Calculated properties

Calculations on the etch step *TaCl2 + *Cl → TaCl3(g) (the Ta is an adatom, and takes Cl from the terrace) on Ta(110) with 4.9 Cl per nm² on its terrace (1.23 nm² cell) with r2SCAN+rVV10 (remark: not checked against measurements; the product is barely a minimum) yield a reaction energy (to the adsorbed products, before desorption) of 0.39 eV and a desorption energy of the gaseous product of 4.69 eV.
With r2SCAN molecular dynamics, we obtain for one impact of a neutral 25 eV H atom on clean (110) surface of molybdenum (incidence: normal, impact parameters: 0.87 Å (first-layer Mo) and 0.84 Å (Mo, 2.1 Å deep), slab temperature: 0 K, depth origin: topmost host atom, positive downward) (remark: one trajectory, not a mean; leaves out the loss to the electrons, which may be larger) a distance from the projectile to its nearest atom (at 5.6 fs) of 1.60 Å, a distance from the projectile to its nearest atom (at 6.5 fs) of 1.45 Å, a distance from the projectile to its nearest atom (at 17.6 fs) of 0.81 Å, a distance from the projectile to its nearest atom (at 30.5 fs) of 1.04 Å, a distance from the projectile to its nearest atom (at 43.9 fs) of 1.17 Å and a distance from the projectile to its nearest atom (at 56 fs) of 1.82 Å.
Calculations on an O atom (of a hydroxyl; neighbours Ga at 1.88 Å (which has 4 O), Zn at 1.94 Å (4 O); H at 0.981 Å; 0.98 Å from the defect) at interstitial H (charge +1; as a hydroxyl; nearest metals Zn at 2.3 Å, Zn at 2.3 Å, Ga at 2.4 Å, Zn at 2.5 Å and Ga at 3.0 Å) in Ga-Zn-O in the amorphous phase (Ga:Zn at. ratio 1:1) (broadened by 1 eV, energy scale aligned to the experimental peak of ZnO) with r2SCAN with half a core hole (remark: not checked against measurements; a learned potential made the glass) yield a peak cross-section of the O K-edge absorption (1st of 2 peaks) of 1.37 Mb and a peak cross-section of the O K-edge absorption (2nd of 2 peaks) of 0.51 Mb.
With DD-r2SCAN, we obtain for a calcium dopant on a gallium site paired with a vacancy on the gallium sublattice in monoclinic gallia (4-fold O-coordinated Ga site (mean distance 1.84 Å) and 4-fold O-coordinated Ga site (mean distance 1.84 Å), total magnetic moment 3 μB for q = +3 and 4 μB for q = +2) (remark: it has rearranged away from the named sites; the same atoms are lower as another defect; the spin is unsure; one charge is never the lowest (negative U); one vibration describes it poorly; such values missed their lab check) an effective phonon energy (charge +3, along the +3/+2 configuration coordinate) of 92 meV and an effective phonon energy (charge +2, along the +3/+2 configuration coordinate) of 30 meV.
Calculations on a Ga atom (neighbours O at 1.83, 1.89, 1.95 and 2.08 Å; H at 1.79 Å; nearest metal In at 3.06 Å; 1.79 Å from the defect) at an O vacancy holding one H (charge +1; as H on metal; the missing O was bonded to 1 In, 1 Ga and 1 Zn; nearest metals Ga at 1.8 Å, In at 2.1 Å, Zn at 2.3 Å, Ga at 3.1 Å and In at 3.7 Å) in In-Ga-Zn oxide (amorphous, 3:2:1 metal atomic ratio) with LAK on r2SCAN geometries (remark: such values missed their lab check; a learned potential made the glass) yield a quadrupole coupling C_Q of ⁷¹Ga of -9.1 MHz and a field-gradient asymmetry η of 0.86.
Calculations on an N atom (bonded to 1 Si at 1.78 Å, 1 Al at 1.92 Å and 2 Ga at 1.99 to 2.07 Å; 0.0 Å from the defect's centre; 0.6 Å into the Al0.25Ga0.75N from the interface at the N face (000-1) of Al0.25Ga0.75N) at an N dangling bond (backed by two Ga and one Al) (charge +1; 0.6 Å into the Al0.25Ga0.75N from the interface at the N face (000-1) of Al0.25Ga0.75N) in a stack of Si3N4/Al0.25Ga0.75N system (polar Al0.25Ga0.75N orientations) with PBEsol ΔSCF on HSE06 geometries (remark: atoms' shifts narrowly missed their lab check; one small model of the interface; the defect has rebonded away from its first site) yield a core-level N 1s binding-energy shift (relative to the same atom without the defect) of 0.21 eV, an initial-state part of the N 1s shift (relative to the same atom without the defect) of 0.56 eV and a final-state (screening) part of the N 1s shift (relative to the same atom without the defect) of -0.35 eV.
With RPBE on rescaled rev-vdW-DF2 geometries, we obtain for Mo_Si in Ti5Si3(0001) (Si/Ti-terminated, site depth 5.1 Å) (remark: the same calculation in rev-vdW-DF2 missed its lab check on pure metals) a substitution energy (Mo taken from solid Mo, Si returned to solid Si) of 2.85 eV.
With r2SCAN meta-GGA, we obtain for an O atom (bonded to 2 In and 1 Zn at 2.02 to 2.34 Å) in amorphous In-Zn oxide (In:Zn = 2:1) (defect-free, quenched sample 6) (remark: such values missed their lab check; a learned potential made the glass) a quadrupole coupling C_Q of ¹⁷O of -5.18 MHz and a field-gradient asymmetry η of 0.51.
Calculations on a vacant In site with 2 hydrogen atoms introduced, located close to where amorphous Al2O3 meets the (001) face of bixbyite In2O3 (3.7 Å deep in bixbyite-phase In2O3, relative to interface 1) with HSE06 hybrid DFT (remark: one site in one model; not checked against measurements) yield a binding energy (positive if bound) relative to 2 free H atoms (charge +1 before and after) of 9.22 eV, a binding energy (positive if bound) relative to 2 free H atoms (charge 0 before and after) of 9.52 eV, a binding energy (positive if bound) relative to 2 free H atoms (charge -1 before and after) of 10.67 eV, a binding energy (positive if bound) relative to 2 free H atoms (Fermi level at the VBM of bixbyite In2O3) of 10.64 eV, a binding energy (positive if bound) relative to 2 free H atoms (Fermi level at mid-gap of bixbyite In2O3) of 9.82 eV and a binding energy (positive if bound) relative to 2 free H atoms (Fermi level at the CBM of bixbyite In2O3) of 8.77 eV.
With ωB97X-D3(BJ), we obtain for the gas-phase oxidative addition Ir(MeCp) + H2S → IrH(MeCp)(SH) a reaction entropy at 298 K and 1 bar of -172.9 J/(mol K) and a zero-point contribution to the reaction enthalpy of 13.6 kJ/mol.
With r2SCAN-D4/SMD//B3LYP-D4, we obtain for Si–N bond cleavage in the silicon nitride cluster model Si(NH2)(OH)2-NHSiH3 by F⁻ with NH4⁺ in aqueous solution (associative reaction path, 1 M etchant as a preformed complex, 3 added explicit waters) (remark: this method missed its lab check; probably overstates the barrier, as another protonated group would leave first; ωB97M-V's Si-N barriers are far below those from measured etch rates) a Gibbs energy barrier at 25 °C (largest rise from the reactants or any minimum reached first, even off the path) of 51.7 kJ/mol and a log10 of the Eyring rate per bond in s⁻¹ (25 °C, 1 mol/L of preassociated etchant) of 3.7.
Calculations on a gallium dopant on a silicon site in 3C-carborundum (#216) (3C polytype, charge 0, spin 1/2, about C3v symmetry, nucleus: C with 4 Si at 1.88 to 1.89 Å, 6.31 Å from the atom with the most spin, mean of 3 alike) with DD-PBE0 on HSE06 geometries yield an isotropic ¹³C hyperfine coupling a of 1.85 MHz, an axial ¹³C hyperfine coupling b (A∥ = a + 2b) of 1.79 MHz and a net spin on the atom (in its Voronoi cell) of 0.016 electrons.
Calculations on a C atom (bonded to 3 F and C; C-F 1.33 to 1.37 Å, C-C 1.53 Å) of intact adsorbed hexafluoroacetylacetone (enol) on bare, unpassivated (100) MgO (coverage = 0.71/nm2) with r2SCAN on r2SCAN+rVV10 geometries (remark: at best metastable, as a reacted form is lower; a bond of the surface opens) yield a Bader charge of C (ground state) of 1.78 e.
With r2SCAN molecular dynamics, we obtain for one impact of a neutral 25 eV Ar atom on a-SiO2 bearing 4.1 Si–CH3 groups per nm² (incident along the surface normal, on a trajectory passing 1.54 Å from the O atom 3.2 Å below the top and 1.40 Å from the O atom 5.8 Å below the top, substrate at 0 K, depth measured down from the topmost host atom, negative above it) (remark: one trajectory, not a mean; a learned potential made the glass) a depth of the projectile (at 36.7 fs) of 1.60 Å, a depth of the projectile (at 42.9 fs) of 2.25 Å, a depth of the projectile (at 72.2 fs) of 4.65 Å, a depth of the projectile (at 106.7 fs) of 4.55 Å, a depth of the projectile (at 243.2 fs) of 1.51 Å and a depth of the projectile (at 340.7 fs) of -0.79 Å.
Calculations on a tungsten dopant on a silicon site in trinickel silicide (Ni3Si) (#221) with RPBE on r2SCAN geometries (remark: not checked against measurements) yield a solution energy (against bulk W and bulk Si) of 1.58 eV.
With r2SCAN+rVV10, we obtain for the reaction AlCl3(g) + NH2* → NH(AlCl2)* + HCl(g) (exchange with a surface group; the two bonds swap partners) at a surface Al atom on H-terminated AlN(0001) apart from the reaction site (fractional H surface coverage 0.75, Al-H at a neighbouring site, slab supercell with 1.00 nm² surface area per side) (remark: not checked against measurements; a higher saddle may lie on the way; a lower path may exist; no saddle was found; the surface rearranged as it relaxed) an activation barrier (from the start of the path) of 3.23 eV.
With binary-encounter-Bethe (BEB) theory on G0W0 levels//ωB97X-D3(BJ), we obtain for gaseous ZrF4(OMe2) (name: (dimethyl ether)tetrafluorozirconium) (remark: not checked against measurements) a peak total electron-impact ionization cross section of 15.8 Å² and an electron energy at the peak of the ionization cross section of 100 eV.
With HSE06 on r2SCAN+rVV10 geometries, we obtain for monoclinic P21/c ZrO2 with 12.5% cation-site La doping and 3.12% of O sites vacant for charge compensation (coherent with the (001) plane of the polar phase at +2% biaxial strain, in its own most stable orientation, one SQS supercell (Zr28La4O62)) (remark: not checked against measurements; the polar phase is strongly distorted) a highest filled level relative to the polar Pca21 film's (aligned at the anions) of -0.05 eV and a lowest empty level relative to the polar Pca21 film's (aligned at the anions) of -0.15 eV.
With ωB97M-V/SMD//B3LYP-D4, we obtain for the intermediate in the aqueous cleavage of the Si-O bond of Si(CH3)2(OH)-OSiH3 (a cluster model of a low-k organosilicate) by OH⁻ with N(CH3)4⁺ (3 further explicit waters, etchant at 1 mol/L, its parts already together, associative path; at this point: adduct) a Si-O Wiberg bond order (bond to the leaving group) of 0.41, an intrinsic atomic orbital charge on the central Si of 1.65 e and an intrinsic atomic orbital charge on the leaving O of -1.02 e.
With HSE06 hybrid DFT, we obtain for a germanium dopant on an aluminum site paired with a silicon dopant on an aluminum site in α-aluminium oxide (ground-state configuration in each charge state) (remark: the pair may not be bound; not checked against measurements) a change in formation energy at a hydrostatic volume change of -1.5% (charge +2, Fermi level at the valence band top) of 1 meV, a change in formation energy at a hydrostatic volume change of +1.5% (charge +2, Fermi level at the valence band top) of 1 meV, a change in formation energy at -2% biaxial strain in the (001) plane (charge +2, Fermi level at the valence band top) of 106 meV, a change in formation energy at +2% biaxial strain in the (001) plane (charge +2, Fermi level at the valence band top) of 332 meV, a change in formation energy at -1% strain under uniaxial stress along [100] in the most favourable orientation (charge +2, Fermi level at the valence band top) of 19 meV and a change in formation energy at +1% strain under uniaxial stress along [100] in the most favourable orientation (charge +2, Fermi level at the valence band top) of 58 meV.
Calculations on the band of the scissor of CH2 bonded to C and two Ru (2 modes per cell) at the reacting site after the step Et* → CH2=CH2* + H* (earlier: Et is adsorbed alone) on bare Ru(0001) (1.0 nm² cell) with r2SCAN+rVV10 (remark: not checked against measurements; the product may have lower forms) yield an infrared intensity (per cell, field normal to the surface) of 2.3 km/mol.
Calculations on polar orthorhombic (Pca21) HfO2 with Mg on 3.12% of the cation sites and Mo on 3.12% of the cation sites (stress-free, one quasi-random Hf30MgMoO64 cell) with DFT (PBEsol) (remark: not checked against measurements) yield a mean optical permittivity of 5.28.
With PBEsol ΔSCF on HSE06 geometries, we obtain for an N atom (bonded to 1 Si at 1.70 Å and 3 Ga at 2.03 to 2.08 Å; bonded to the added Si; 1.3 Å into the GaN from the interface at the Ga face (0001) of GaN) at a Ga dangling bond (backed by three N) with Si in place of the Ga (charge +2; 1.3 Å into the GaN from the interface at the Ga face (0001) of GaN) in a stack of SiO2/GaN system (polar GaN orientations) (remark: atoms' shifts narrowly missed their lab check; one small model of the interface) a core-level N 1s binding-energy shift (relative to the mean line inside the GaN without the defect) of 1.30 eV, an initial-state part of the N 1s shift (relative to the mean line inside the GaN without the defect) of 1.17 eV and a final-state (screening) part of the N 1s shift (relative to the mean line inside the GaN without the defect) of 0.13 eV.
Calculations on In2O3 (Ia-3) with As on 3.12% of the In sites (9.5×10²⁰ cm⁻³) (periodic array of neutral dopants, site beside 6 O, at the undoped r2SCAN lattice, site symmetry 1) with r2SCAN meta-GGA (remark: not checked against measurements; another form is close in energy, and other methods may prefer it) yield a mean nearest-neighbor distance of As of 2.210 Å, a shortest nearest-neighbor distance of As of 1.887 Å, a longest nearest-neighbor distance of As of 2.672 Å, a displacement of As from the lattice site of 0.20 Å, a mean nearest-neighbor distance of the replaced atom in the undoped host of 2.189 Å and a mean linear lattice strain if the cell were freed of 0.024 %.